First-principles data

| crystal | space group | case | method | remark | energy of formation [eV] |
|---|---|---|---|---|---|
| tetragonal Sc4IrZn3 | No. 123 | neutral Sc-on-Zn antisite (Sc_Zn) (site 1 of 3), relative to the pure elements, supercell of 32 atoms | HSE06 hybrid DFT | doubtful: it includes the strain energy of another functional's geometry | 2.0 |
| LuSb2O4Cl | P4/mmm | neutral Cl vacancy, 32-atom cell, from the pure elements | GGA-PBEsol | - | 2.8 |
| monoclinic Zr3TiMoC5 | No. 8 | neutral O interstitial (O_i), relative to the pure elements, supercell of 30 atoms | GGA-PBEsol | - | 0.6 |
| rhombohedral Cu2Al5 | No. 166 | neutral Al-on-Cu antisite (Al_Cu), 49-atom host supercell, Al-rich regime | GGA-PBEsol | doubtful | 0.0 |
| triclinic CdAl2S3Se | No. 1 | neutral S-on-Se antisite (S_Se), relative to the pure elements, supercell of 35 atoms | GGA-PBEsol | - | -0.4 |
| tetragonal YPd7Si2 | No. 139 | neutral H interstitial (H_i), relative to the pure elements, supercell of 30 atoms | DFT-LDA | doubtful: it includes the strain energy of another functional's geometry | -0.5 |
| orthorhombic Ag5In2Sn | No. 47 | neutral Ag-on-Sn antisite (Ag_Sn), relative to the pure elements, supercell of 32 atoms | SevenNet-0 (machine-learned potential) | - | -0.3 |
| triclinic Sc5SiTe5 | No. 2 | neutral Sc-on-Te antisite (Sc_Te) (site 1 of 3), relative to the pure elements, supercell of 33 atoms | HSE06 hybrid DFT | doubtful: it includes the strain energy of another functional's geometry | 3.0 |
| tetragonal Ca2CuZn4Ge3 | No. 115 | neutral Ge vacancy (V_Ge) (4-fold site), relative to the pure elements, supercell of 30 atoms | HSE06 hybrid DFT | doubtful: it includes the strain energy of another functional's geometry | 1.3 |
| triclinic In3Al3P4Sb2 | No. 1 | neutral P vacancy (V_P) (site 2 of 4), relative to the pure elements, supercell of 24 atoms | HSE06 hybrid DFT | doubtful: it includes the strain energy of another functional's geometry | 3.5 |
| rhombohedral CsClF2 | No. 166 | neutral F vacancy (V_F), relative to the pure elements, supercell of 32 atoms | r2SCAN meta-GGA | - | 2.2 |
| monoclinic BaPt3 | No. 12 | neutral Pt vacancy (V_Pt) (site 3 of 3), 36-atom host supercell, Pt-rich regime | r2SCAN meta-GGA | - | 1.6 |
| WMo3Ge5Si3 | P4mm | neutral Si-on-Mo antisite (next to 9 Ge and 1 Si), 48-atom cell, from the pure elements | GGA-PBEsol | - | 4.0 |
| tetragonal Pd9Cu2Zn | No. 123 | neutral H interstitial (H_i), relative to the pure elements, supercell of 48 atoms | GGA-PBEsol | - | -0.2 |
| cubic ScHfCuGa | No. 216 | neutral Ga-on-Sc antisite (Ga_Sc), relative to the pure elements, supercell of 32 atoms | r2SCAN meta-GGA | - | 1.0 |
| tetragonal MgCd3Te4 | No. 121 | neutral O interstitial (O_i), relative to the pure elements, supercell of 40 atoms | HSE06 hybrid DFT | doubtful: it includes the strain energy of another functional's geometry | -0.8 |
| cubic Sc6Ga2O | No. 225 | neutral Sc-on-Ga antisite (Sc_Ga), relative to the pure elements, supercell of 36 atoms | GGA-PBEsol | - | 2.2 |
| tetragonal CaY2AlO | No. 123 | neutral O vacancy (V_O), relative to the pure elements, supercell of 30 atoms | optPBE-vdW | doubtful: it includes the strain energy of another functional's geometry | 7.3 |
| rhombohedral SrPt3 | No. 166 | neutral Sr vacancy (V_Sr) (16-fold site), 36-atom host supercell, Pt-rich regime | HSE06 hybrid DFT | doubtful: it includes the strain energy of another functional's geometry | 0.2 |
| orthorhombic TiNiSi | No. 62 | neutral Ni-on-Si antisite (Ni_Si), relative to the pure elements, supercell of 24 atoms | WC | doubtful: it includes the strain energy of another functional's geometry | 2.4 |
| monoclinic Mg3Cd3S4Te2 | No. 6 | neutral Te vacancy (V_Te) (site 1 of 2), relative to the pure elements, supercell of 48 atoms | r2SCAN meta-GGA | - | 2.3 |
| tetragonal Ni8Si | No. 139 | neutral H interstitial (H_i), 27-atom host supercell, Ni-rich regime | MS-B86bl | doubtful: it includes the strain energy of another functional's geometry | 0.3 |
| orthorhombic PbFe2HfO6 | No. 38 | neutral native O interstitial (O_i), relative to the pure elements, supercell of 30 atoms | GGA-PBEsol | not the ground state | 0.5 |
| hexagonal NaBeAs | No. 194 | neutral native As interstitial (As_i), relative to the pure elements, supercell of 54 atoms | r2SCAN+D3(BJ) | doubtful: it includes the strain energy of another functional's geometry | 1.6 |
| cubic Cs2NaAsBr6 | No. 225 | neutral Cs vacancy (V_Cs), relative to the pure elements, supercell of 30 atoms | PET-OMat-S (machine-learned potential) | - | 4.2 |
| monoclinic Ti3NbGe5Si3 | No. 3 | neutral Nb-on-Ge antisite (Nb_Ge) (next to 8 Ge, 2 Nb, 1 Si and 3 Ti), relative to the pure elements, supercell of 36 atoms | r2SCAN meta-GGA | - | 1.3 |
| cubic YSc7N8 | No. 225 | neutral Y-on-Sc antisite (Y_Sc) (site 2 of 2), relative to the pure elements, supercell of 32 atoms | optB88-vdW | doubtful: it includes the strain energy of another functional's geometry | 1.2 |
| monoclinic CaMg3Zn8 | No. 8 | neutral Mg vacancy (V_Mg) (next to 4 Mg and 12 Zn), relative to the pure elements, supercell of 36 atoms | r2SCAN meta-GGA | - | 1.0 |
| trigonal InGa5Al2N8 | No. 156 | neutral N vacancy (V_N) (site 3 of 8), relative to the pure elements, supercell of 48 atoms | r2SCAN+D4 | - | 4.4 |
| tetragonal La2Ir4GeSi3 | No. 115 | neutral La vacancy (V_La), relative to the pure elements, supercell of 30 atoms | HSE06 hybrid DFT | doubtful: it includes the strain energy of another functional's geometry | 5.1 |
| tetragonal CsNaHgTe2 | No. 119 | neutral Te-on-Hg antisite (Te_Hg), relative to the pure elements, supercell of 45 atoms | SevenNet-0 (machine-learned potential) | - | 0.2 |
| hexagonal Mo2STe3 | No. 187 | neutral S-on-Mo antisite (S_Mo) (site 2 of 3), relative to the pure elements, supercell of 36 atoms | r2SCAN+rVV10 | - | 3.9 |